Q: What does SevenNet-l3i5 (machine-learned potential) give for HfZrGe2O8 (P-1)?
A: The K0 is 201 GPa.

Q: What does PET-OMat-S (machine-learned potential) give for Pt2Ni3B2 (#12)?
A: The K0 is 223 GPa.

Task: estimate the MACE-MPA-0 (machine-learned potential) result for Hf5ZrCu10 (I4mm).
Answer: K0 121 GPa

Q: What does PET-MAD-S 1.6 (machine-learned potential) give for AgPdAuSn4 (#10)?
A: The K0 is 72 GPa.

Q: What does r2SCAN give for Y6MgZn3Ga2 (#8)?
A: The K0 is 63 GPa.

Q: What does MACE-MPA-0 (machine-learned potential) give for La2ScAlO6 (#148)?
A: The K0 is 174 GPa.

Q: What does HSE06 give for Sc3Zn4Sn2 (#189)?
A: The K0 is 82 GPa.

Q: What does SevenNet-l3i5 (machine-learned potential) give for RhCo2 (P4/nmm)?
A: The K0 is 253 GPa.

Q: What does PET-OMat-S (machine-learned potential) give for CuAgAl2Te4 (#82)?
A: The K0 is 46 GPa.

Task: estimate the rigid-ion Morse (force field) result for Ba3SrCa2O6 (P-62m).
Answer: K0 71 GPa

Q: What does EAM (force field) give for Co3NiPt4 (#1)?
A: The K0 is 228 GPa.

Q: What does PBEsol give for tetragonal yttrium pyrogermanate?
A: The K0 is 144 GPa.

Task: estimate the MACE-MPA-0 (machine-learned potential) result for MoSn2O6 (P42/mnm).
Answer: K0 185 GPa

Q: What does PET-OMAD-S (machine-learned potential) give for Sr2GeAs2 (#14)?
A: The K0 is 40 GPa.

Task: estimate the PBEsol result for Y3Ru2In (#123).
Answer: K0 96 GPa

Task: estimate the r2SCAN result for BaZnS2 (#84).
Answer: K0 30 GPa

Task: estimate the PET-MAD-S 1.6 (machine-learned potential) result for Y8P4TeSe3 (#44).
Answer: K0 67 GPa

Q: What does PBEsol give for ScZr5N6 (#12)?
A: The K0 is 261 GPa.

Task: estimate the PBEsol result for TiPdIn (#194).
Answer: K0 139 GPa

Task: estimate the SevenNet-0 (machine-learned potential) result for PdGaO2 (#166).
Answer: K0 170 GPa

Task: estimate the r2SCAN result for Ti2NbCo (Cmmm).
Answer: K0 161 GPa

Task: estimate the PBEsol result for sodium diselenide (NaSe) (#194).
Answer: K0 25 GPa

Task: estimate the PBEsol result for WPtAu (#129).
Answer: K0 242 GPa

Q: What does PET-OMat-S (machine-learned potential) give for CsZnAs (#187)?
A: The K0 is 26 GPa.